Crystal, Space group, Case, Functional, Remark, Result
Ti4MnSe8, R-3m, -, HSE06, -, largest atomic spin magnetic moment 4.430 μB
Ca6ZrSe8, Fm-3m, "neutral Se vacancy (5-fold site), 30-atom cell", r2SCAN+D3(BJ), "doubtful: the moment doesn't fit the electron count, so bands are partly filled on this k-mesh", cell spin magnetic moment 1.661 μB; largest atomic spin magnetic moment 0.253 μB
Mg₃Y₃RhAgCu, P3, "neutral N in an interstitial position (Nᵢ), 27-atom supercell", GGA-PBEsol, -, electronic density of states near the Fermi level (within about 0.4 eV) 0.682 states/eV per atom
Rb2MgCdF6, Fm-3m, "neutral F interstitial, 30-atom cell", DD-RSH-CAM, -, calculated occupied-unoccupied gap 8.205 eV; cell spin magnetic moment 1 μB; largest atomic spin magnetic moment 0.559 μB
(111)-oriented Mg₆Si₂N surface, Fm3̄m, film 9.8 angstroms in thickness, r2SCAN+rVV10, -, E_vac − E_CBM 3.69 eV
RhIn2, P-62m, "(10-10) surface, 12.8 Å film", GGA-PBEsol, -, electronic density of states near the Fermi level (within about 0.2 eV) 0.486 states/eV per atom
(001)-oriented TaW₅Mo₆ surface, Immm, film 20.1 angstroms in thickness, SevenNet-l3i5 (machine-learned potential), -, surface energy γ 3.01 J m⁻²
Pt₃In₂, P6₃/mmc, "Ge atom occupying a Pt lattice site (Ge(Pt)), substituted fraction x = 1/24", r²SCAN, -, length of lattice vector a 5.606 Å; unit-cell edge length c 14.12 Å; average distance from the impurity site to the 11 nearest atoms 2.987 Å; lattice volume change on a per-atom basis 1.829 %
AlSb, F-43m, "W substituting for Al, 1 in 27", r²SCAN, -, cell spin magnetic moment 1 μB; largest atomic spin magnetic moment 0.780 μB
Y4RuCu3, P4/mmm, "(110) surface, 7.2 Å film", r²SCAN, -, average nearest-neighbour interatomic distance 2.879 Å; slab thickness between the outermost nuclei 4.912 Å; shortest nearest-neighbor distance 2.755 Å
(001)-oriented MgY₂F₈ surface, C2/m, film 8.6 angstroms in thickness, SevenNet-0 (machine-learned potential), -, surface energy γ 0.61 J m⁻²
(010)-oriented GaTaO₄ surface, Pna2₁, film 9.3 angstroms in thickness, r²SCAN, -, surface energy γ 1.80 J m⁻²
Ti2IrGe2, P4/mnc, "(101) surface, 9.6 Å film", r2SCAN+SOC, -, work function 4.59 eV
ZnCuO₂, P4/mmm, -, vdW-DF-C09, doubtful: the differences between the cells may be largely numerical noise or rounding, compression modulus 210 GPa
L12-ordered Au₃Cu, -, "Ga atom occupying a Cu lattice site (Ga(Cu)), substituted fraction x = 1/8", SCAN+rVV10, -, electronic density of states near the Fermi level (within about 0.4 eV) 0.303 states/eV per atom
KLi6TaO6, R-3m, "neutral Ta vacancy, 56-atom cell", r2SCANh, -, calculated largest gap near E_F 3.503 eV; calculated occupied-unoccupied gap 1.263 eV; cell spin magnetic moment 5 μB; largest atomic spin magnetic moment 0.643 μB
SrLa2S2F4, I4/mmm, -, r2SCAN+SOC, -, V/N 18.1 Å³/atom
Sc3Sb2Te, C2/m, "Mn substituting for Sb, 1 in 10", MACE-MPA-0 (machine-learned potential), -, substitution energy 3.33 eV
CoNiAl₆, P6̄m2, "Pt atom occupying a Ni lattice site (Pt(Ni)), substituted fraction x = 1/4", SevenNet-l3i5 (machine-learned potential), -, substitution energy -1.18 eV
Fr₂CdSe₂, Ibam, "neutral H in an interstitial position (Hᵢ), 30-atom supercell", DD-PBE0, -, calculated largest gap near E_F 2.195 eV; calculated occupied-unoccupied gap 2.195 eV; cell spin magnetic moment 1 μB
(100)-oriented Cu₂InAlTe₄ surface, I4̄, film 9.1 angstroms in thickness, HSE06, -, calculated minimum direct band gap 1.769 eV
(100)-oriented TaNb₇ surface, I4/mmm, film 11.6 angstroms in thickness, MACE-MPA-0 (machine-learned potential), -, surface energy γ 2.07 J m⁻²
InGaN2, Cc, "neutral Ga vacancy (site 2 of 2), 32-atom cell", r2SCAN+D3(BJ)-ATM, -, cell spin magnetic moment 3 μB; largest atomic spin magnetic moment 0.640 μB
SnGe₂Si₄, P1, "Sb atom occupying a Sn lattice site (Sb(Sn)) (next to 1 Ge, 1 Si and 2 Sn), substituted fraction x = 1/4", LDA, -, electronic density of states near the Fermi level (within about 0.4 eV) 0.194 states/eV per atom